Calculated properties

According to DFT-r2SCAN, an O atom (bonded to 1 In, 1 Ga and 2 Zn; 3.64 Å from the defect) at an O vacancy holding two H (charge 0; as two H on metals; the missing O was bonded to 2 In, 1 Ga and 1 Zn; nearest metals Zn at 2.0 Å, Ga at 2.4 Å, In at 2.5 Å, In at 2.5 Å and Ga at 3.3 Å) in InGaZnO4 in a low-density amorphous state at 4.75 g/cm³ (remark: such values missed their lab check; a learned potential made the glass) has a ¹⁷O C_Q of -2.94 MHz and a quadrupolar asymmetry of 0.30.

At the CCSD(T)//ωB97X-D3(BJ) level, the gas-phase dissociative electron attachment e⁻ + GeHMe2 → GeMe2 + H⁻ (remark: not checked against measurements; a structure keeps a stray imaginary mode) shows a reaction threshold energy from thermochemistry at 0 K of 1.57 eV.

At the transition-state theory on rev-vdW-DF2//r2SCAN+rVV10 level, dimethylbis(methylcyclopentadienyl)hafnium adsorbed on amorphous Si3N4 with 4.3 NH2 and 4.3 NH per nm² (2.33 nm² cell, gas at 10 Pa) (remark: not checked against measurements; one patch of a glass that a learned potential made; the slab has a lower form) shows a log₁₀ of the equilibrium fractional surface coverage of the undissociated molecule at 250 °C, reactions excluded of -7.6.

At the r2SCAN+rVV10 level, the reaction Si-O + NH3 → Si-NH2 + H-O of one molecule with one Si-O bond in a-Si2N2O (one typical bond, r = 1.61 Å, θ(Si–O–Si) = 122°, nearest neighbors of attacked Si: 3 O and 1 N, of leaving O: 2 Si) (remark: not checked against measurements; a learned potential made the glass; other bonds change too) shows an energy of the pre-reaction complex relative to the gas-phase molecule and the bare glass of 0.16 eV.

At the HSE06 (partly with r2SCAN force constants) + T-matrix and Boltzmann transport level, Gd_Mg in magnesium oxide (q = +1, defect density 1×10²⁰ cm⁻³, without phonon-carrier scattering) (remark: the same calculation in r2SCAN missed its lab check on dopants that give free carriers; the defect's scattering is probably a little low) shows a lattice contribution to thermal conductivity at 300 K including boundary scattering with L_b = 20 nm of 15.6 W/mK, a lattice contribution to thermal conductivity at 300 K including boundary scattering with L_b = 100 nm of 22.9 W/mK and a lattice contribution to thermal conductivity at 300 K including boundary scattering with L_b = 1000 nm of 29.3 W/mK.

At the DFT-r2SCAN level, an In atom (bonded to 6 O; 2.99 Å from the defect) at an O vacancy holding two H (charge 0; as two H on metals; the missing O was bonded to 3 In; nearest metals In at 1.9 Å, In at 2.1 Å, In at 2.1 Å, In at 3.7 Å and In at 3.7 Å) in amorphous In-Ga oxide (In:Ga = 3:1) (remark: not checked against measurements; a learned potential made the glass; with the core hole its sign may differ) shows an In 1s BE shift (initial state only) vs. mean In BE of the defect-free film of -0.09 eV and an initial-state ΔBE(In 1s) vs. the same atom without the defect of 0.28 eV.

According to a mean-field microkinetic model on RPBE//rev-vdW-DF2 (worse than guessing on published processes), thermal ALD of Ir on Ir(211) from Ir(C2H4)2Cp, then O2, then H2 (doses: 10 Pa for 2 s then 100 Pa for 10 s then 100 Pa for 10 s, with 5 s purges) (remark: this model missed its lab check; every site acts as a step edge in the model; the precursor already loosens a ligand as it lands; the model has no sink for the precursor's carbon, so any that stays limits growth; etching; that may be false, as this functional puts deposition too far uphill; etching may be this functional's error) has a net per-cycle Ir growth at 100 °C of -0.62 atoms/nm², a net per-cycle Ir growth at 200 °C of -6.8 atoms/nm², a net per-cycle Ir growth at 300 °C of -4600 atoms/nm² and a net per-cycle Ir growth at 400 °C of -23000 atoms/nm².

At the ωB97M-V/SMD//B3LYP-D4 level, the second intermediate in the aqueous cleavage of the Si-N bond of Si(NH2)2F-NHSiH3 (a cluster model of silicon nitride) by water (helped by NH4⁺) (3 further explicit waters, etchant at 1 mol/L, associative path; at this point: adduct) shows a Si-N WBO (bond to leaving group) of 0.79, an IAO partial charge of the central Si of 1.81 e, a charge of the departing N atom in the intrinsic atomic orbital basis of -1.18 e and a Wiberg bond order (WBO) of the new silicon–oxygen bond of 0.42.

At the transition-state theory on r2SCAN+rVV10 level, the reaction O-H* + MoCl5 → O-MoCl4* + HCl on amorphous Ta2O5 surface with an OH density of 4.7 nm⁻² (1.27 nm² surface unit cell, gas-phase pressure of 10 Pa) (remark: this method missed its lab check on sticking probabilities; a higher saddle may lie on the way; one patch of a glass that a learned potential made; other bonds change too; the slab has a lower form; with estimated vibrations) shows a log10 of the backward rate constant (s⁻¹) at 250 °C of 12.5 and a log10 of the reactive sticking probability at 250 °C of 0.0.

According to ωB97M-V//ωB97X-D3(BJ), the gas-phase ligand exchange Mo((CH3)3CN)2(N(CH3)2)2 + Si2H6 → MoH((CH3)3CN)2(N(CH3)2) + CH3N(CH3)SiH2SiH3 (remark: not checked against measurements) has an enthalpy of activation at 298 K (singlet pathway, from separated reactants) of 39.2 kJ mol⁻¹.

According to ωB97M-V//r2SCAN+rVV10, the etch reaction ZnO(s) + 2 Hacnac(g) → Zn(acnac)2(g) + H2O(g) (acnac = 4-iminopent-2-en-2-olate) of ZnO bulk phase (P63mc) (remark: only r2SCAN+rVV10 has a lab check's verdict) has an overall energy of reaction per atom etched of 0.42 eV.

At the LAK on r2SCAN geometries level, monoclinic β-Ga2O3 (C2/m) with 2.78% of the O atoms replaced by Br (1.6×10²¹ cm⁻³) (periodic array of neutral dopants, site beside 3 Ga (1 of them tetrahedral), at the undoped r2SCAN lattice, no spin-orbit coupling) (remark: the same calculation in HSE06 missed its lab check; forms that distort the whole host were lower) shows a calculated band-gap change ΔE_g for jellium electron doping of the pure host to the same carrier concentration of -0.009 eV, a blue shift of the absorption edge of the undoped host at the same electron concentration in jellium of 1.345 eV, an electron optical mass in the jellium-doped pure host at equal carrier density of 0.482 mₑ and an unscreened free-carrier plasma energy of the undoped crystal with as many electrons and a uniform neutralising background of 2.13 eV.

According to harmonic transition-state theory on optB88-vdW//rev-vdW-DF2, CCCCC* dissociation into CCCC* and C* on the Si-terminated NiSi2(111) surface (remark: the same calculation in rev-vdW-DF2 missed its lab check on barriers; the surface itself rearranges) has a decadic logarithm of the forward rate coefficient in s⁻¹ at 200 °C of -6.0, a decadic logarithm of the forward rate coefficient in s⁻¹ at 300 °C of -2.8, a decadic logarithm of the forward rate coefficient in s⁻¹ at 400 °C of -0.6 and a log10 of the reverse rate coefficient in s⁻¹ per surface site at 300 °C, for unit coverages of the reacting species of 7.7.

At the ωB97M-V without VV10//ωB97X-D3(BJ) level, gaseous Sn(OMe)3 (name: trimethoxotin) shows a dipole moment of 1.11 D.

According to scalar-relativistic MP2, an isolated pair of neutral Mn and Xe atoms (lowest electronic state found, relative to the separate atoms) (remark: not checked against measurements) has an interatomic potential at 1.6 Å of 16.41 eV, an interatomic potential at 1.8 Å of 8.511 eV, an interatomic potential at 2 Å of 4.891 eV, an interatomic potential at 2.2 Å of 2.845 eV, an interatomic potential at 2.4 Å of 1.694 eV and an interatomic potential at 2.6 Å of 1.031 eV.

According to r2SCAN molecular dynamics, the Si primary knock-on atom (PKA) in cubic silicon (Fd-3m) (144-atom simulation box at 0 K, one trajectory at recoil energy 15.7 eV, 4 bonded Si neighbours, knock-on along [0.03 -1 0.37] at 43° to the direction towards one of them, Si atom 4.3 Å forward along the recoil axis and 1.2 Å off it) has a kinetic energy of the primary knock-on atom at 36.55 fs of 2.23 eV, a kinetic energy of the primary knock-on atom at 55.32 fs of 0.11 eV and a kinetic energy of the primary knock-on atom at 83.66 fs of 0.04 eV.